1. a-InGaZnO4 model prepared by cooling at 270 K/ps, O atom (bonded to 2 Ga and 1 Zn; 2.54 Å from the defect) at interstitial H (charge -1; as a hydroxyl; nearest metals Zn at 2.5 Å, In at 2.7 Å, Ga at 2.9 Å, In at 3.0 Å and In at 3.0 Å): HSE06 on r²SCAN geometries (remark: such values missed their lab check; a learned potential made the glass; it may ionize in a larger cell; metals trap two of the electrons, and in HSE06 such forms are almost never as stable as charge +1) ¹⁷O C_Q 5.41 MHz
2. amorphous InGaZnO_x (In/Ga/Zn molar ratio 3/1/1), O atom (bonded to 3 In and 1 Ga at 1.88 to 2.33 Å), no defects, quench #1: HSE06 on r²SCAN geometries (remark: such values missed their lab check; a learned potential made the glass) ¹⁷O C_Q 3.51 MHz